Calculated properties

## GeH4 adsorbed on Ir(111)-(2×2)-O with 0.25 ML O in fcc hollows, associative (non-dissociative) adsorption at 0.98 nm⁻²
r2SCAN+rVV10 results
remark: at best metastable, as a reacted form is lower in r2SCAN+rVV10
closest nonbonded contact between adsorbate Ge and surface Ir: 3.91 angstrom
largest change in Ge–H bond distance upon adsorption: 0.005 angstrom